Calculated properties

At the r2SCAN level, Hf2C (space group No. 164) shows an interband ε2 (0.5 eV) of 25, an interband ε2 (0.75 eV) of 28, an interband ε2 (1 eV) of 25, an interband ε2 (1.25 eV) of 16, an interband ε2 (1.5 eV) of 9.9 and an interband ε2 (2 eV) of 12.

According to r2SCAN+rVV10, Bi2Se (space group No. 164) has a volume of 31 Å³/atom.

At the HSE06 level, RbSeO3F (space group No. 62) shows a computed band gap of 5.7 eV.

At the r2SCAN+rVV10 level, CeSI (space group No. 61) shows a mean Bader basin volume (Ce) of 21.1 Å³, a mean Bader basin volume (S) of 28.6 Å³ and a mean Bader basin volume (I) of 43.1 Å³.